When SrTiO₃ (strontium titanate) (P4mm) is calculated with PBE, the density is 4.946 g/cm³, the mean distance to the nearest neighbour is 2.078 Å, the lattice constant a is 3.932 Å, the lattice constant c is 3.983 Å and the mean distance from Sr to its 4 nearest neighbours is 2.718 Å. In the lab, SrTiO3 (tausonite, cubic perovskite, Pm-3m) shows a density of 5.12 g/cm³.
When a sheet of MoS2 is calculated with rev-vdW-DF2, the theoretical smallest direct gap is 1.788 eV.
When a sheet of InSe is calculated with r2SCAN+rVV10, the electron affinity is 4.21 eV.
We ran PBE on ordered Sn₀.₂₅Si₀.₇₅ (Pmn2₁) and found that its formation energy is 0.11 eV/atom.